formula, space group, system, method, remark, A(¹³C) principal value (smallest in magnitude) [MHz], principal ¹³C hyperfine coupling constant of intermediate magnitude [MHz], largest-magnitude principal value of the ¹³C hyperfine tensor [MHz], core contribution to A_iso(¹³C) [MHz]
4H-SiC, P63mc, "Al on Si's site, 4H polytype, charge 0, spin 1/2, on the hexagonal site of Si, about C1 symmetry, nucleus: C with 4 Si at 1.89 to 1.90 Å, 6.25 Å from the atom with the most spin", DFT-HSE06, "the cell is far too small for this state; sensitive to the k-mesh; rough, as it's sensitive to the k-mesh", -1.80, -1.83, 14.8, -6.40